Computed values

1. ordered Ge0.25Si0.75 (No. 122), temperature: 300: DFT-PBEsol lattice thermal conductivity enhancement on complete isotopic purification at room temperature (PBEsol) 7.5 %